Mg1 Mo1 O6 Zr1 (P42nm, No. 102) by r²SCAN → magnitude of CQ(Zr) 21.3 MHz, highest Zr NQR frequency 6.25 MHz, Vzz(Mo) -3.59 ×10²¹ V/m², Mo-site field-gradient asymmetry parameter 0.31, magnitude of CQ(Mo) 1.91 MHz, highest Mo NQR frequency 0.562 MHz
Ni3 O8 (R-3, No. 148) by r2SCAN+U (remark: metallic, and in good metals electrons carry most of the heat) → ratio of bulk to shear moduli (K/G) 1.65, speed of longitudinal sound waves 6.76 km/s, shear sound velocity 3.92 km/s, average speed of sound 4.35 km/s, characteristic Debye temperature Θ 614 K, κL,min 1.8 W/(m K)
Al2 Cu15 La2 (R-3m, No. 166) by r²SCAN → width of the energy range where the principal components of Re ε differ in sign 0.00 eV, average interband contribution to Im(ε) in the 800–2500 nm range 58
Ga11 In3 (Immm, No. 71) by r²SCAN → In 5s projected DOS at the Fermi level (states/eV per In atom) 0.16, In 5p projected DOS at the Fermi level (states/eV per In atom) 0.24, Ga 4s projected DOS at the Fermi level (states/eV per Ga atom) 0.094, Ga 4p projected DOS at the Fermi level (states/eV per Ga atom) 0.28
MgGa2TeSe6 (C2/c) by r2SCAN+rVV10 shifted to the HSE06 gap → refractive index in the long-wavelength limit 3.21, high-frequency relative permittivity 10.3, real refractive index (589 nm) 3.87, birefringence in the long-wavelength limit 0.147, Δn(589 nm) 0.449, threshold energy for direct absorption of 1 per micrometer 1.59 eV
La2 Li1 O6 Ru1 (P21/c, No. 14) by r²SCAN → Curie–Weiss temperature -102 K [measured: Curie-Weiss temperature -170 K (double perovskite)]
BiScO3 (bismuth scandium oxide) (R3c, No. 161) by GW (G0W0@r2SCAN) → theoretical smallest direct gap 4.69 eV, Z(VBM) 0.76, CBM quasiparticle weight Z 0.82, theoretical band gap with SOC 4.11 eV, theoretical smallest same-k valence-to-conduction gap with SOC 4.22 eV
Au5 Cu1 La6 (Immm, No. 71) by r²SCAN → atomic volume 26.5 Å3/atom